compound, method, remark, result
Ta diffusion in bulk hcp Ru, r²SCAN, this method missed its lab check, ΔE_sub of Ta relative to the most stable Ta state there 0.00 eV; energy difference between the substitutional Ta–vacancy pair on Ru sites and the most stable state of Ta there 2.72 eV
Ta grain-boundary diffusion in fcc Cu along the Σ5 (310)[001] symmetric tilt boundary, PBEsol, the same calculation in r2SCAN missed its lab check, ΔE_sub of Ta relative to the most stable Ta state there 0.00 eV; energy difference between the substitutional Ta–vacancy pair on Cu sites and the most stable state of Ta there 0.77 eV; Ta interstitial(cy) energy relative to the Ta ground-state configuration there 0.32 eV